Computed values

At the PBEsol ΔSCF on HSE06 geometries level, an O atom (bonded to 2 Si at 1.62 to 1.64 Å with an angle of 133°; 3.4 Å from the defect's centre; 3.0 Å into the amorphous SiO2 from the interface) at an O vacancy (charge 0; 0.7 Å into the amorphous SiO2 from the interface) in a stack of SiO$_2$/Si$_{0.75}$Ge$_{0.25}$(001) stack with the Si$_{0.75}$Ge$_{0.25}$ coherently strained to silicon (remark: atoms' shifts narrowly missed their lab check; one small model of the interface; the alloy is an ordered stand-in) shows a defect-induced shift in the O 1s binding energy of the same atom of 0.00 eV, an initial-state contribution to the O 1s core-level shift relative to the same atom without the defect of 0.06 eV and a final-state contribution to the O 1s core-level shift relative to the same atom without the defect of -0.06 eV. At the r2SCAN ΔSCF level, an O atom (of a hydroxyl; neighbours Ga at 1.85 Å (which has 4 O), In at 2.21 Å (5 O); H at 0.967 Å; 0.97 Å from the defect) at interstitial H (charge +1; as a hydroxyl; nearest metals Ga at 2.5 Å, In at 2.7 Å, Zn at 3.0 Å, In at 3.2 Å and Ga at 3.6 Å) in amorphous InGaZnO$_4$ quenched at 270 K/ps (remark: a learned potential made the glass; without the cell's charged background, about 0.2 eV higher per unit of positive charge) shows an O 1s core-level binding energy shift relative to the O average in the defect-free film of 2.11 eV. According to HSE06 ΔSCF on r2SCAN geometries, an O atom (neighbours Ga at 1.86 Å (which has 4 O), Zn at 2.01 Å (4 O), Zn at 2.01 Å (4 O), Zn at 2.18 Å (4 O); 2.73 Å from the defect) at an O vacancy (charge +2; the missing O was bonded to 4 Zn; nearest metals Zn at 2.1 Å, Zn at 2.4 Å, Zn at 2.5 Å, Zn at 2.9 Å and Ga at 3.0 Å) in amorphous ternary oxide containing gallium and zinc in a mole ratio of 1 to 2 (remark: not checked against measurements; a learned potential made the glass; includes a lasting rearrangement of the glass; without the cell's charged background, about 0.2 eV higher per unit of positive charge) has an O 1s core-level binding energy shift relative to the O average in the defect-free film of 0.25 eV. At the r2SCAN ΔSCF on HSE06 geometries level, an O atom (bonded to 2 Ge at 1.74 to 1.75 Å with an angle of 142°; 5.0 Å into the amorphous GeO2 from the interface) in a stack of model structure 2 for the GeO$_2$-on-Ge(001) system (remark: atoms' shifts narrowly missed their lab check; one small model of the interface) shows a ΔBE(O 1s) vs. the amorphous GeO$_2$ interior mean of -0.11 eV. At the r2SCAN ΔSCF level, an O atom (bonded to 1 Si at 1.65 Å and 2 Hf at 2.04 to 2.15 Å; bonded to the added Si; 4.6 Å into the amorphous HfO2 from the electrode's outer plane) at Si on Hf's site (3.2 Å into the amorphous HfO2 from the electrode's outer plane) in a stack of HfO$_2$ (amorphous) contacted on both sides by Ti$_3$AlC(001) (remark: atoms' shifts narrowly missed their lab check; one small model of the interface; the stack's own moments are left out; the shift's zero is unsure by a few tenths of an eV) shows an O 1s core-level shift relative to the mean binding energy 3 to 5.5 Å from the metal in defect-free amorphous HfO$_2$ of 1.18 eV. According to HSE06 ΔSCF on r2SCAN geometries, an O atom (neighbours Ga at 1.82 Å (which has 5 O), In at 2.04 Å (5 O), In at 2.12 Å (6 O); 2.85 Å from the defect) at interstitial H (charge -1; as H on metal; nearest metals In at 2.0 Å, In at 2.0 Å, In at 2.8 Å, In at 2.9 Å and In at 3.0 Å) in amorphous In-Ga-Zn oxide (In:Ga:Zn = 3:1:1) (remark: not checked against measurements; a learned potential made the glass; usually not the lowest form at this charge; includes a lasting rearrangement of the glass; without the cell's charged background, about 0.2 eV higher per unit of positive charge) has an O 1s core-level binding energy shift relative to the O average in the defect-free film of -0.18 eV. At the r2SCAN ΔSCF level, the V$_{\mathrm{N}}$ defect in sinoite (disilicon dinitride oxide) (charge +1, atom: O with 2 Si at 1.60 to 1.65 Å, 2.6 Å from the defect) (remark: such values missed their lab check) shows a change in oxygen 1s binding energy from its perfect-crystal value of 0.91 eV, an initial-state term of ΔE$_B$(O 1s) (defective minus perfect crystal) of 1.15 eV and a final-state contribution to the O 1s core-level shift relative to the perfect crystal of -0.24 eV. At the r2SCAN ΔSCF on r2SCAN+rVV10 geometries level, an O atom (bonded to C and Si) of intact adsorbed Si(OEt)4 on bare Ru(0001) surface (coverage 0.99 per nm²) (remark: not checked against measurements; the hole is probably overscreened in this small cell; a charge-transfer final state, so the main line may lie higher) shows a core-level O 1s binding-energy shift (relative to O bonded to C and Si in gaseous Si(OEt)4, after adding the adsorbate-free surface's work function) of 1.23 eV and a final-state (screening) part of the O 1s shift (relative to O bonded to C and Si in gaseous Si(OEt)4, after adding the adsorbate-free surface's work function) of -1.44 eV.